{"formula": "a-InGaZnO4 at a low density of 4.75 g/cm³", "case": "Zn atom (bonded to 4 O; to 5 O without the defect; 2.60 Å from the defect) at an O vacancy holding two H (charge +2; as one H on metal and a hydroxyl; the missing O was bonded to 2 In, 1 Ga and 1 Zn; nearest metals Ga at 1.9 Å, In at 2.2 Å, In at 2.6 Å, Zn at 2.6 Å and Zn at 3.5 Å)", "xc": "LAK on r2SCAN geometries", "remark": "such values missed their lab check; a learned potential made the glass", "quadrupole coupling C_Q of ⁶⁷Zn [MHz]": -44.7}